First-principles data

Task: estimate the HSE06 result for Na2ThSb2 (space group P-3m1).
Answer: theoretical minimum direct band gap 1.600 eV

Q: What does PET-OMAD-S (machine-learned potential) give for ordered Cs0.6Li0.4I (space group #44)?
A: The min. optical phonon freq. at Γ (imag. as negative) is 26.91 cm-1.

Task: estimate the PBEsol result for RbIn4I5 (space group I4/m) (+0.75% biaxial strain in the (001) plane).
Answer: volume per atom 41.8 Å3/atom

Task: estimate the r2SCAN result for CuCa3Sr (space group #221).
Answer: density ρ 2.333 g/cc, average nearest-neighbor distance 3.130 Å, unit cell dimension a 5.781 Å and average distance from the Cu site to its 6 nearest neighbors 2.890 Å